[rev-vdW-DF2] pristine (111) facet of Ni, ordered monolayer of the thiol C12H26S (R-SH → RS* + ½ H2, R = dodecyl), 4.81 × 10¹⁴ molecules/cm², 1 per cell (remark: not checked against measurements; uncertain by about 0.2 μB): change in the ferromagnetic slab's spin moment on coating = -0.4 μB per molecule